First-principles data

formula, space group, theory, formation energy [eV/atom]
Li₄Au₂PbSn, P-4m2, DFT (r2SCAN), -0.5